## clean α-Al₂O₃(0001) slab, Si atom (in H5Si2; bonded to 2 H and Si, and to O of the surface) of reacted Si2H6 (split into H5Si2 (on O) and H (on Al)), coverage 0.73 × 10¹⁴ cm⁻²
r2SCAN on r2SCAN+rVV10 geometries results
remark: other products may be lower
ground-state q_Bader(Si): 2.17 e
final-state partial charge on Si from Bader analysis, including the charge of the core hole: 1.29 e
gain in QTAIM electron population of the adsorbate due to the core hole (exaggerates the charge transfer): 0.44

## bare Cu2O(111), Cl atom (in Cl3Hf; bonded to Hf, and to Cu of the surface; one of 2 alike) of the adsorbed product of the step HfCl4 → HfCl3* + Cl*, coverage 0.81 per nm²
r2SCAN on r2SCAN+rVV10 geometries results
remark: another termination may be more stable; the surface is metastable, as it has a lower form; the product may have lower forms
ground-state q_Bader(Cl): -0.59 e
initial-state ΔBE(Cl 2p3/2) range across like atoms (max − min): 0.15 eV

## monoclinic ZrO₂ in P2₁/c, point defect Cr_Zr, M_tot = 1 μ_B at q = +1, M_tot = 2 μ_B at q = 0
DFT (r2SCAN) results
remark: the host also self-traps holes; such energies were too low in their lab check
vertical optical transition energy for hole ionization at q = +1: 1.72 eV

## Si₄O₅N₂/Si(001), Si dangling bond (backed by three Si, a model of the Pb1 centre) near the interface, 1.0 Å into the Si from interface 2, total charge 0, reaction: Si• + H2O → Si-OH + H
HSE06 + transition-state theory with a kT/h prefactor results
remark: one path at one site in one model; the bonds that change differ from those named; the released atom ends up bonded, not free; not checked against measurements
base-10 logarithm of the reverse rate constant (s⁻¹) including zero-point energy at 125 °C: 8.1
base-10 logarithm of the reverse rate constant (s⁻¹) including zero-point energy at 400 °C: 10.3

## amorphous Al₂O₃/amorphous SiO₂ heterostructure, Si atom (bonded to 4 O at 1.61 to 1.65 Å; 6.4 Å into the amorphous SiO2 from the interface) in a stack
r2SCAN ΔSCF on HSE06 geometries results
remark: atoms' shifts narrowly missed their lab check; one small model of the interface; the frozen core made Si's shifts 12% too large in test molecules
EB − ⟨EB⟩ for Si 2p (average taken inside the amorphous SiO₂): 0.21 eV

## amorphous indium gallium zinc oxide with an atomic ratio of In:Ga:Zn = 3:2:1, O atom (bonded to 3 In and 1 Zn; 2.55 Å from the defect) at interstitial H (charge +1; as a hydroxyl; nearest metals In at 2.5 Å, In at 2.7 Å, In at 2.7 Å, In at 2.9 Å and Ga at 2.9 Å)
HSE06 on r2SCAN geometries results
remark: such values missed their lab check; a learned potential made the glass
C_Q(¹⁷O): 3.45 MHz

## (100)-(2×1) Si₀.₅Ge₀.₅ with one H on each dimer atom, etch step (*Si)2GeH2 + H(g) → (*Si)GeH3 + *Si• (H• breaking the Ge-Si back bond, from the Ge side; once the site has reacted with 1 H2), Ge site, starting bonds (Å): H 1.53, H 1.54, Si 2.39, Si 2.40, cell 1.22 nm²
HSE06-D3(BJ)//r2SCAN+rVV10 with a ωB97M-V cluster correction results
remark: not checked against measurements; one random arrangement of the alloy
product energy with respect to the separated reactants: -0.92 eV

## reaction of MoOCl₄ with HI to form MoOCl₃I and HCl in the gas phase
r2SCAN-D4//ωB97X-D3(BJ) results
remark: the same calculation in ωB97M-V missed its lab check on transition metals' reaction enthalpies
enthalpy change of the reaction at 298 K: 2.5 kJ/mol